## Mn in place of Mo at the MoSi2(110) (tetragonal) / TiN(111) (N-terminated) coincidence interface, lowest-energy site, one solute atom per 0.71 nm², 4:9 surface unit cell match, twist angle 0.1°, TiN strain 0.9% and 0.6%
DFT-r2SCAN results
remark: an idealized interface, with no sites tried inside the TiN
distance from the Mn solute to the nearest N atom: 2.08 Å
distance from the Mn solute to the nearest Si atom: 2.41 Å
distance from the Mn solute to the nearest Ti atom: 2.73 Å
distance from the Mn solute to the nearest Mo atom: 2.80 Å
Bader partial charge of the Mn impurity atom: 0.88 e
Hirshfeld magnetic moment on the Mn solute atom: 3.33 μB